First-principles data

orthorhombic Pd3B (Pnma, No. 62) by r²SCAN -> rms Fermi velocity 5.21 10⁵ m/s, ratio of the second-smallest to the smallest plasma frequency 1.3
BaRe2P2 (I4/mmm) by r²SCAN -> calculated density 9.28 g/cm³, formation energy with respect to competing phases 48 meV per atom, E_coh 5.41 eV/atom, density of states at the Fermi level 0.62 per eV per atom
tetragonal PaRh2Cu (P4/mmm, No. 123) by PBEsol -> calculated density 13.21 g/cm³, density of states at the Fermi level 0.32 per eV per atom
monoclinic Ga3BO6 (Cm, No. 8) by r²SCAN -> effective mass of electrons 0.40 mₑ
Na3Hg (Fm-3m) by r²SCAN -> volume 28 A^3/atom
hexagonal BaAgSb (P6_3/mmc, No. 194) by r2SCAN+rVV10 -> effective mass of electrons 0.30 mₑ
trigonal SrZn2N2 (P-3m1, No. 164) by r2SCAN, of the electrons alone, at long wavelengths -> refractive index 2.712, birefringence 0.017
AlB2-type CaB2 by r²SCAN -> volume 12 A^3/atom